Computed values

Co4Ir3 (#44) by PBEsol+DMFT (remark: not the ground state) → long-time d-shell moment in the paramagnet (maximum over sites) 0.698 μB, maximum instantaneous local moment of a d shell 1.599 μB, QP mass enhancement 1.781
Mn5BeTe6 (Cm) by PBEsol+DMFT (remark: not the ground state) → long-time d-shell moment in the paramagnet (maximum over sites) 4.834 μB, maximum instantaneous local moment of a d shell 4.851 μB